First-principles data

When the point defect Zn_Ga in zincblende gallium monoarsenide (charge state -1, free-carrier scattering neglected) is calculated with r2SCAN + T-matrix and Boltzmann transport (remark: this method missed its lab check on dopants that give free carriers; the defect's scattering is probably a little low; the change in the bonds probably reaches beyond the atoms calculated), the critical defect density n_c for a 10% loss of lattice thermal conductivity (LTC) at 300 K is 1.1e+20 cm⁻³. We ran LAK on r2SCAN geometries on an In atom (bonded to 5 O; 3.19 Å from the defect) at interstitial H (charge -1; as H on metal; nearest metals In at 1.9 Å, In at 2.0 Å, In at 2.9 Å, In at 3.0 Å and In at 3.2 Å) in a-In2O3 (remark: such values missed their lab check, which had only other elements; a learned potential made the glass; usually not the lowest form at this charge; the sign means little, as η is near 1) and found that its ¹¹⁵In NMR quadrupolar coupling parameter C_Q is -155 MHz. When an extra Sb atom in amorphous Ta36Si14N50 (relaxed from the largest voids, mean over sites) is calculated with DFT-r2SCAN (remark: a learned potential made the glass), the Bader charge of Sb at rest is 0.06 e, the volume enclosed by the zero-flux surfaces around Sb at its equilibrium site is 22.1 Å3, the local magnetic moment of Sb in the relaxed position is 0.0 μ_B and the shortest Sb–X distance (X = any atom), relaxed geometry is 2.34 angstrom. We ran LAK on r2SCAN geometries on an In atom (neighbours O at 2.09, 2.11, 2.13, 2.21 and 2.32 Å; nearest metal In at 2.99 Å; 1.93 Å from the defect) at an O vacancy holding one H (charge 0; as H on metal; the missing O was bonded to 2 In, 1 Ga and 1 Zn; nearest metals In at 1.9 Å, In at 2.0 Å, In at 2.6 Å, In at 2.8 Å and Ga at 3.4 Å) in In-Ga-Zn oxide (amorphous, 2:3:1 metal atomic ratio) (remark: not checked against measurements; a learned potential made the glass; the isotropic part lacks core polarization; this form is never the stable one in HSE06) and found that its A_iso(¹¹⁵In) is 768 MHz, its smallest-magnitude principal value of the ¹¹⁵In hyperfine tensor is 718 MHz, its principal ¹¹⁵In hyperfine coupling constant of intermediate magnitude is 719 MHz and its ¹¹⁵In A-tensor principal value (largest by absolute value) is 866 MHz. We ran rev-vdW-DF2 on substitutional Nb on one Si site 2.5 Å below the Si-terminated (112) surface of tetragonal MoSi2 and found that its Δz of Nb from the topmost clean-surface atoms (positive outward) is -2.39 angstrom, its off-center displacement of Nb is 0.17 angstrom, its shortest Nb–Si distance is 2.64 angstrom, its shortest Nb–Mo distance is 2.65 angstrom, its QTAIM charge of Nb is 0.86 e and its maximal displacement magnitude among host atoms is 0.68 angstrom. When O-vacancy defect in an a-Ga-Zn-O film composition of Ga:Zn = 1:1 (atomic) (162-atom supercell, sample 5) is calculated with DFT-r2SCAN (remark: a learned potential made the glass; not checked against measurements), the average site energy over all O sites, referenced to the lowest-energy configuration found, q = +2, local relaxation only is 1.91 eV and the site-to-site standard deviation of the energy across all O sites, charge state +2, local relaxation only is 0.71 eV. When the aqueous Ge(OH)2F-OGe(OH)3 + HF + H3O⁺ reaction (Ge–O cleavage, GeO2 cluster model) (3 additional explicit water molecules, 1 M preassociated etchant, associative pathway) is calculated with LC-ωPBE-D3(BJ)/SMD//B3LYP-D4 (remark: this method missed its lab check; the change with temperature is unreliable), the log10 of the per-bond transition state theory rate in s⁻¹ at 80 °C with 1 M preformed etchant complex is 6.6. We ran optB88-vdW//rev-vdW-DF2 on the reaction acac* → CH3C(O)CHC(CH2)O* + H* on Si-terminated CoSi2(111) (acac: acetylacetonate) (remark: the same calculation in rev-vdW-DF2 missed its lab check) and found that its activation energy from the adsorbed reactant is 0.65 eV. When an O atom (bonded to 2 Si at 1.63 to 1.65 Å with an angle of 135°; 2.7 Å from the defect's centre; 1.2 Å into the amorphous SiO2 from the interface) at a Si dangling bond (backed by three Si, a centre of the Pb family) with N in place of the Si (charge 0; 1.1 Å into the Si from the interface) in a stack of Si(001) with an overlayer of SiO2 (model 3) is calculated with r2SCAN ΔSCF on HSE06 geometries (remark: atoms' shifts narrowly missed their lab check; one small model of the interface), the O 1s core-level shift relative to the same atom in the defect-free structure is 0.20 eV. We ran B2GP-PLYP-D3(BJ)//ωB97X-D3(BJ) on the gas-phase dissociative ionization e⁻ + Ga(Me-amd) → Ga + Me-amd⁺ (rearranged) + 2 e⁻ (Me-amd: N,N'-dimethylacetamidinato) (remark: not checked against measurements) and found that its thermodynamic threshold (T = 0 K) is 11.91 eV. We ran optB88-vdW//rev-vdW-DF2 on the reaction Al(N(CH3)2)3F* → Al(N(CH3)2)3* + F* on Al-terminated RuAl(100) (remark: this method puts whole depositions too far uphill) and found that its energy of reaction with all species adsorbed separately is 0.23 eV. We ran optB88-vdW//r2SCAN+rVV10 on the reaction Ru(tmm)(CO)3 → Ru(tmm)(CO)2* + CO* (Ru(tmm)(CO)3 = tricarbonyl(trimethylenemethane)ruthenium) at a full inhibitor layer of methanethiol (bound by MeSH → CH3S* + ½ H2; 6.1 per nm²), less one molecule per cell, on bare Cu(111) surface (A = 1.48 nm² per cell) (remark: not checked against measurements; a spectator ligand has slipped on or left its metal; the inhibitors move aside, over an unknown barrier) and found that its E(adsorbed products) − E(separated reactants) is 0.99 eV. We ran r2SCAN on r2SCAN+rVV10 geometries on the reaction Si-C + H2 → Si-H + H-C of one molecule with one Si-C bond in H-free amorphous silicon oxycarbide with 9 at.% C (Si42C10O64 model) (Si–C 1.89 Å, one bond taken as typical, target Si linked to 3 O and 1 C, outgoing C linked to 4 Si at 107°/114°/117° to the bond) (remark: the same calculation in r2SCAN+rVV10 missed its lab check on reaction energies; the glass is a bond-switching model) and found that its product-state energy with the free molecule plus empty glass as the zero of energy (negative = more stable) is 1.65 eV. We ran RPBE on cubic Zr3Al [Pm-3m] (remark: not checked against measurements) and found that its spin-summed Fermi surface area is 20.5 Å⁻², its average Fermi velocity is 3.90 ×10⁵ m/s and its density of states at the Fermi level is 0.726 states/(eV atom). When *CNH2 → *CNH + *H over Mo(110) is calculated with rev-vdW-DF2 (remark: this method missed its lab check), the activation energy from the adsorbed reactant is 1.12 eV. When a Ga atom (neighbours O at 1.89, 1.90 and 1.93 Å; nearest metal Ga at 2.88 Å; 1.68 Å from the defect) with the most spin in its sphere at an O vacancy (charge +1; the missing O was bonded to 2 Ga and 1 Zn; nearest metals Ga at 1.7 Å, Zn at 2.0 Å, Ga at 2.6 Å, Zn at 3.4 Å and Ga at 3.5 Å) in amorphous In-Ga-Zn oxide (In:Ga:Zn = 1:2:1) is calculated with HSE06 on r2SCAN geometries (remark: not checked against measurements; a learned potential made the glass; this method's Ga and In couplings were 30 to 70% too small in two measured radicals; the isotropic part lacks core polarization; this form is never the stable one in HSE06), the a_iso for ⁶⁹Ga is 3454 MHz, the principal hyperfine parameter A_ii(⁶⁹Ga), smallest by absolute value is 3372 MHz, the ⁶⁹Ga hyperfine coupling A_yy (intermediate-magnitude principal value) is 3372 MHz and the ⁶⁹Ga hyperfine tensor eigenvalue of greatest magnitude is 3619 MHz. When the O-site F dopant in a-InGaZnO4 (oxygen position formerly bound to gallium (1.89 Å), zinc (2.02 Å) and indium (2.18 Å)) is calculated with DFT-HSE06 (remark: a learned potential made the glass; not checked against measurements; one site in one model), the V_O filling energy per ½F2 (charge 0 vacant, +1 occupied, ε_F at the CBM, negative if energy is released) is -5.12 eV and the V_O filling energy per ½F2 (charge +2 vacant, +1 occupied, ε_F at the CBM, negative if energy is released) is -4.92 eV. When cubic elemental tantalum [Im-3m] (stretched equally in all directions within (111), thickness unconstrained) is calculated with DFT-r2SCAN, the d(Ta–Ta) of the most stretched bond at a biaxial strain of 0% is 2.860 angstrom, the d(Ta–Ta) of the most stretched bond at a biaxial strain of 0.8% is 2.878 angstrom, the d(Ta–Ta) of the most stretched bond at a biaxial strain of 2% is 2.905 angstrom, the d(Ta–Ta) of the most stretched bond at a biaxial strain of 4% is 2.949 angstrom and the d(Ta–Ta) of the most stretched bond at a biaxial strain of 6% is 2.995 angstrom. When Ru on Ge's site in zinc-blende GeSi [F-43m] (ordered model, neutral, 1e20 defects/cm³) is calculated with HSE06 (partly with r2SCAN force constants) + T-matrix and Boltzmann transport (remark: the same calculation in r2SCAN missed its lab check; from a small supercell, whose images affect the defect strongly; the real, disordered material conducts heat much less well), the κ_lat(200 K) is 119 W m-1 K-1, the κ_lat(400 K) is 64.3 W m-1 K-1 and the κ_lat(600 K) is 45.6 W m-1 K-1. When the aqueous equilibrium [LaF5]²⁻ + H2O ⇌ [LaF5(OH)]³⁻ + H⁺ is calculated with PBE0-D3(BJ)/SMD//B3LYP-D4 with no outer waters and a literature proton hydration energy (remark: the same calculation in ωB97M-V/SMD missed its lab check; the method's mean absolute error on like measurements is 4.1 log units), the acidity constant pK_a at 25 °C is 23.4. When SiMe3(OH) adsorbed on α-cristobalite SiO2(101) with 2.4 OSiMe3 and 2.4 OH per nm² (0.61 intact molecules per nm²) is calculated with r2SCAN+rVV10 (remark: distant slab atoms move, so it may depend on the cell's size; one of several forms of this termination), the adsorption-induced deformation energy of the surface is 0.26 eV, the E(adsorbate in adsorbed geometry) − E(relaxed free adsorbate) is 0.05 eV, the adsorbate-surface interaction energy E_int at the adsorbed geometry is -1.02 eV and the adsorption energy contribution from nonlocal vdW correlation is -0.49 eV. When hexagonal ZnO (P63mc) in which In substitutes for 2.08% of the Zn (dopant concentration 8.8×10²⁰ cm⁻³) (periodic dopants in the neutral charge state, lattice vectors of the r2SCAN-relaxed undoped host, spin-orbit effects omitted) is calculated with TASK on r2SCAN geometries (remark: not checked against measurements), the Fermi energy measured from the bottom of the conduction band for rigid filling of the undoped host bands with as many electrons is 0.979 eV and the rigid-band density of states at the Fermi level of the undoped host at the same electron concentration is 1.7e+21 per eV per cm³. We ran harmonic transition-state theory on optB88-vdW//rev-vdW-DF2 on the reaction W(OH)Cl4* → WOCl4* + H* on Si-terminated tetragonal WSi2(112) (remark: the same calculation in rev-vdW-DF2 missed its lab check on barriers; only an estimate, as no saddle converged) and found that its log10 k_b (s⁻¹ per site, unit coverages) at 300 °C is 0.3. When the four-layer ABAB-stacked (hexagonal) inclusion on (111) in cubic zinc monosulfide [F-43m] (both boundaries taken together) is calculated with HSE06 on r2SCAN geometries (remark: not checked against measurements), the fault energy per unit area is 11.8 mJ/m².